{"formula": "orthorhombic Ca2Ru2O7", "sg": "Ima2, No. 46", "xc": "DFT-r2SCAN", "density [g/cm³]": 4.91, "energy above competing phases [meV/atom]": -6, "cohesive energy [eV/atom]": 5.31}
{"formula": "orthorhombic CoSbTe", "sg": "Pmn21, No. 31", "xc": "DFT-r2SCAN", "density [g/cm³]": 8.16, "energy above competing phases [meV/atom]": -21, "cohesive energy [eV/atom]": 3.36, "states at Fermi level [per eV per atom]": 0.22, "observed": "CoSbTe (marcasite type, Pnnm): density = 8.11 g/cm³ (298 K, X-ray density)"}
{"formula": "orthorhombic Ga2WN4", "sg": "Pmn21, No. 31", "xc": "DFT-r2SCAN", "density [g/cm³]": 7.80, "energy above competing phases [meV/atom]": 275, "cohesive energy [eV/atom]": 4.99}
{"formula": "U3N5", "sg": "P21/c", "xc": "DFT-r2SCAN", "density [g/cm³]": 11.33, "energy above competing phases [meV/atom]": 7, "cohesive energy [eV/atom]": 6.70}
{"formula": "triclinic CaTiP2O6", "sg": "P-1, No. 2", "xc": "r2SCAN+U", "density [g/cm³]": 3.15, "energy above competing phases [meV/atom]": 94}
{"formula": "trigonal RbK3(SeS)(CO3)", "sg": "P3m1, No. 156", "xc": "DFT-r2SCAN", "density [g/cm³]": 2.54, "energy above competing phases [meV/atom]": 44, "cohesive energy [eV/atom]": 4.04}
{"formula": "trigonal Bi2Ge2Te5", "xc": "vdW-DF3-opt2", "density [g/cm³]": 7.13, "energy above competing phases [meV/atom]": 8, "observed": "density = 7.244 g/cm³ (trigonal, from X-ray cell)"}
{"formula": "trigonal Mn2Zn3Sb4", "sg": "P3m1, No. 156", "xc": "r2SCAN+rVV10", "density [g/cm³]": 6.40, "energy above competing phases [meV/atom]": 60, "cohesive energy [eV/atom]": 2.65, "states at Fermi level [per eV per atom]": 0.29}
{"formula": "TcClF3", "sg": "I4mm", "xc": "r2SCAN+rVV10", "density [g/cm³]": 3.60, "energy above competing phases [meV/atom]": 117, "cohesive energy [eV/atom]": 4.06}
{"formula": "monoclinic Mg3MnFe4Mo4O16", "sg": "C2/m, No. 12", "xc": "r2SCAN+U", "density [g/cm³]": 5.20, "energy above competing phases [meV/atom]": 8}
{"formula": "hexagonal LiCuS", "sg": "P63/mmc, No. 194", "xc": "DFT-r2SCAN", "density [g/cm³]": 3.84, "energy above competing phases [meV/atom]": 67, "cohesive energy [eV/atom]": 3.60}
{"formula": "hexagonal Zr3TaMn3", "sg": "P6mm, No. 183", "xc": "DFT-r2SCAN", "density [g/cm³]": 8.07, "energy above competing phases [meV/atom]": 57, "cohesive energy [eV/atom]": 5.01, "states at Fermi level [per eV per atom]": 0.92}
{"formula": "monoclinic Hf3Te5", "sg": "C2/m, No. 12", "xc": "r2SCAN+rVV10", "density [g/cm³]": 7.18, "energy above competing phases [meV/atom]": 55, "cohesive energy [eV/atom]": 4.96, "states at Fermi level [per eV per atom]": 0.48}
{"formula": "Zn3MoO6", "sg": "Pa-3", "xc": "DFT-r2SCAN", "density [g/cm³]": 5.34, "energy above competing phases [meV/atom]": 74, "cohesive energy [eV/atom]": 4.48}
{"formula": "tetragonal BaIrGe3", "sg": "I4mm, No. 107", "xc": "DFT-r2SCAN", "density [g/cm³]": 8.52, "energy above competing phases [meV/atom]": -21, "cohesive energy [eV/atom]": 4.71, "states at Fermi level [per eV per atom]": 0.34}
{"formula": "cubic Ta4H3", "sg": "I-43d, No. 220", "xc": "DFT-r2SCAN", "density [g/cm³]": 15.21, "energy above competing phases [meV/atom]": 18, "cohesive energy [eV/atom]": 5.75, "states at Fermi level [per eV per atom]": 0.27}
{"formula": "orthorhombic V2SiO4", "sg": "Pnma, No. 62", "xc": "r2SCAN+U", "density [g/cm³]": 4.16, "energy above competing phases [meV/atom]": 27}
{"formula": "BaCr2Te4", "sg": "P21/m", "xc": "DFT-r2SCAN", "density [g/cm³]": 5.44, "energy above competing phases [meV/atom]": 28, "cohesive energy [eV/atom]": 3.49}
{"formula": "cubic LuYMn4", "sg": "F-43m, No. 216", "xc": "DFT-r2SCAN", "density [g/cm³]": 6.84, "energy above competing phases [meV/atom]": 4, "cohesive energy [eV/atom]": 3.66, "states at Fermi level [per eV per atom]": 0.61}
{"formula": "monoclinic Ag2Nb2S5", "sg": "P21/m, No. 11", "xc": "r2SCAN+rVV10", "density [g/cm³]": 5.59, "energy above competing phases [meV/atom]": 17, "cohesive energy [eV/atom]": 4.77, "states at Fermi level [per eV per atom]": 0.05}
{"formula": "monoclinic Sr8Ru4WTeO24", "sg": "P2/m, No. 10", "xc": "DFT-r2SCAN", "density [g/cm³]": 6.12, "energy above competing phases [meV/atom]": 27, "cohesive energy [eV/atom]": 5.35}
{"formula": "orthorhombic Sr2ZnSiS5", "sg": "Pbca, No. 61", "xc": "DFT-r2SCAN", "density [g/cm³]": 3.43, "cohesive energy [eV/atom]": 4.32}
{"formula": "tetragonal Pt2CuAl", "sg": "I4/mmm, No. 139", "xc": "DFT-r2SCAN", "density [g/cm³]": 14.50, "energy above competing phases [meV/atom]": -51, "cohesive energy [eV/atom]": 5.47, "states at Fermi level [per eV per atom]": 0.23}
{"formula": "tetragonal Cu3In2Ga3P2S6", "sg": "I-42m, No. 121", "xc": "r2SCAN+rVV10", "density [g/cm³]": 4.57, "energy above competing phases [meV/atom]": 23, "cohesive energy [eV/atom]": 3.87}